Simulation summary

r2SCAN ΔSCF on r2SCAN+rVV10 geometries run on (101)-oriented α-cristobalite SiO2 with a single-silanol surface concentration of 4.9 × 10¹⁴ cm⁻², Cl atom (bonded to Ta; Cl-Ta 2.25 Å) of intact adsorbed TaCl5, coverage = 0.61/nm2 (remark: not checked against measurements) finished: Cl 2p3/2 core-level binding energy shift ΔEB referenced to Cl in the 2.27 Å Cl–Ta bond of the free TaCl5 molecule = -0.92 eV, initial-state part of the Cl 2p3/2 shift (relative to Cl bonded to Ta in gaseous TaCl5, 2.27 Å from its heavy neighbour) = -0.24 eV, final-state (screening) part of the Cl 2p3/2 shift (relative to Cl bonded to Ta in gaseous TaCl5, 2.27 Å from its heavy neighbour) = -0.68 eV